{"formula": "Y4RuCu3", "sg": "P4/mmm", "xc": "r²SCAN", "remark": "metallic, and in good metals electrons carry most of the heat", "Wiedemann–Franz estimate of κ_e at T = 300 K [W m-1 K-1]": 32, "bulk-to-shear modulus ratio": 2.12, "compressional wave velocity [km s⁻¹]": 4.53, "transverse acoustic velocity [km s⁻¹]": 2.44, "Debye-averaged speed of sound [km s⁻¹]": 2.72, "T_D [K]": 296, "minimum lattice thermal conductivity κ_min [W m-1 K-1]": 0.70}
{"formula": "Cs3CrF6", "sg": "C2/m", "xc": "r2SCAN+U", "mean atomic volume [Å3/atom]": 20.8}